Simulation summary

Compound & Space group & Case & Theory & Remark & Result \\
\hline
RuPb2 & #123 & - & r2SCAN & - & density of states N(E) averaged over approximately EF ± 0.2 eV 0.501 states/eV per atom; mean Fermi velocity ⟨vF⟩ 4.591 10⁵ m/s; modulus of rigidity (Hill average) 14.53 GPa; VRH Young's modulus 40.45 GPa; elastic constant C11 132.9 GPa; elastic constant C12 55.99 GPa \\
L12 VRh3 & - & - & PBEsol+SOC & - & density of states N(E) averaged over approximately EF ± 0.2 eV 0.606 states/eV per atom \\
Sr5Ag & #123 & - & LDA & - & density of states N(E) averaged over approximately EF ± 0.2 eV 0.760 states/eV per atom \\
LaAu2Li2 & #139 & biaxially strained by +0.8% in the (001) plane & PBEsol & - & density of states N(E) averaged over approximately EF ± 0.2 eV 0.478 states/eV per atom; energy relative to the unstrained structure 0.724 meV/atom; half-trace of the in-plane stress tensor (compression negative) 0.736 GPa \\
RhCu7 & #187 & at a pressure of 2.5 GPa & PBEsol & - & density of states N(E) averaged over approximately EF ± 0.2 eV 0.401 states/eV per atom \\
CuIn2Bi & R3m & - & r²SCAN-L & - & density of states N(E) averaged over approximately EF ± 0.2 eV 0.444 states/eV per atom; mean Fermi velocity ⟨vF⟩ 8.802 10⁵ m/s \\
FeNiSb & #189 & - & HSE06 & not the ground state & density of states N(E) averaged over approximately EF ± 0.2 eV 0.205 states/eV per atom; spin polarization ratio near the Fermi energy 47.88 %; highest spin moment of any atom 3.150 μ_B \\
Ti3Te & #223 & [001] axis strained uniaxially by +2% & r²SCAN+SOC & - & density of states N(E) averaged over approximately EF ± 0.2 eV 1.424 states/eV per atom; energy relative to the unstrained structure 3.808 meV/atom; applied uniaxial stress (σ > 0 for tension) 3.264 GPa \\
Sc2PtCu2 & #139 & - & HSE06 & - & density of states N(E) averaged over approximately EF ± 0.2 eV 0.354 states/eV per atom \\
YHf4Co5 & P4/mmm & - & r2SCAN & - & density of states N(E) averaged over approximately EF ± 0.2 eV 0.898 states/eV per atom \\
Co3Ni & R-3m & -1.5% biaxial strain in the (0001) plane & LDA+SOC & - & density of states N(E) averaged over approximately EF ± 0.2 eV 1.156 states/eV per atom; highest spin moment of any atom 1.509 μ_B; magnitude of the largest atomic orbital magnetic moment 0.060 μ_B \\
Ca8Co & #225 & [110] axis strained uniaxially by -0.75% & GAM & doubtful & density of states N(E) averaged over approximately EF ± 0.2 eV 0.924 states/eV per atom \\
CaYZn2Ga2 & #164 & biaxially strained by +1% in the (0001) plane & LDA & - & density of states N(E) averaged over approximately EF ± 0.2 eV 0.417 states/eV per atom \\
Ti2PtAl3 & #65 & +4.5% shear deformation between [100] and [010] & PBEsol & - & density of states N(E) averaged over approximately EF ± 0.2 eV 0.693 states/eV per atom; energy relative to the unstrained structure 9.688 meV/atom; shearing stress (τ) 4.546 GPa \\
CaAg2AlSe4 & #23 & lattice fixed to that of BaAg2AlSe4 & optB86b-vdW & - & density of states N(E) averaged over approximately EF ± 0.2 eV 0.319 states/eV per atom \\
GeMoSe3Te & #6 & - & r²SCAN+rVV10 & - & density of states N(E) averaged over approximately EF ± 0.2 eV 0.447 states/eV per atom \\
Nb4GaC2As & #187 & at a pressure of 3 GPa & PBEsol & - & density of states N(E) averaged over approximately EF ± 0.2 eV 0.344 states/eV per atom \\
A15 V3Ir & Pm-3n & +2.4% biaxial strain in the (110) plane & PBEsol & doubtful & density of states N(E) averaged over approximately EF ± 0.2 eV 0.757 states/eV per atom \\
CoNi2CuSn4 & #156 & - & HSE06 & - & density of states N(E) averaged over approximately EF ± 0.2 eV 0.418 states/eV per atom \\
PdAu6In2 & C2/m & - & BLYP & - & density of states N(E) averaged over approximately EF ± 0.2 eV 0.275 states/eV per atom \\
In3BP4 & #166 & at a pressure of 6 GPa & r2SCAN & - & density of states N(E) averaged over approximately EF ± 0.2 eV 0.379 states/eV per atom \\
Cs2NaVI6 & #164 & +1.5% shear deformation between [1-100] and [0001] & LDA & doubtful: the average over energy may be far from the value at the Fermi level itself, and can even change the other way & density of states N(E) averaged over approximately EF ± 0.2 eV 0.734 states/eV per atom \\
TaMo & #221 & - & GW (G₀W₀@PBEsol) & - & density of states N(E) averaged over approximately EF ± 0.2 eV 0.687 states/eV per atom; mean Fermi velocity ⟨vF⟩ 7.115 10⁵ m/s \\
TiCuB & #164 & +3% (0001) biaxial strain, out-of-plane dimension fixed & LDA & doubtful: the average over energy may be far from the value at the Fermi level itself, and can even change the other way & density of states N(E) averaged over approximately EF ± 0.2 eV 0.466 states/eV per atom \\
Ba6MgPbO2 & #225 & +2% (001) biaxial strain, out-of-plane dimension fixed & AM05 & - & density of states N(E) averaged over approximately EF ± 0.2 eV 0.989 states/eV per atom \\
Ti4GaSn & #187 & biaxially strained by +0.5% in the (0001) plane & MS-PBEl & - & density of states N(E) averaged over approximately EF ± 0.2 eV 0.962 states/eV per atom; energy relative to the unstrained structure 0.827 meV/atom; half-trace of the in-plane stress tensor (compression negative) 1.618 GPa \\
Pd4Ag2Au & #71 & - & r²SCAN-L & - & density of states N(E) averaged over approximately EF ± 0.2 eV 0.825 states/eV per atom \\
VCrIr6 & P4/mmm & - & r2SCAN & - & density of states N(E) averaged over approximately EF ± 0.2 eV 0.665 states/eV per atom; spin polarization ratio near the Fermi energy 37.57 %; highest spin moment of any atom 2.422 μ_B; μ_orb of the most magnetic element 0.032 μ_B \\
MnRhP & #189 & - & LDA & - & density of states N(E) averaged over approximately EF ± 0.2 eV 0.465 states/eV per atom; spin polarization ratio near the Fermi energy -61.15 %; highest spin moment of any atom 3.193 μ_B \\
PtCd7 & #225 & - & TM & - & density of states N(E) averaged over approximately EF ± 0.2 eV 0.287 states/eV per atom \\
NiMoSb2 & #194 & - & PBEsol & - & density of states N(E) averaged over approximately EF ± 0.2 eV 0.461 states/eV per atom; modulus of rigidity (Hill average) 67.06 GPa; VRH Young's modulus 173.9 GPa; elastic constant C11 190.0 GPa; elastic constant C12 100.7 GPa; elastic constant C13 120.8 GPa \\
La2Ir & #166 & - & vdW-DF-C09 & - & density of states N(E) averaged over approximately EF ± 0.2 eV 1.006 states/eV per atom; mean Fermi velocity ⟨vF⟩ 4.048 10⁵ m/s \\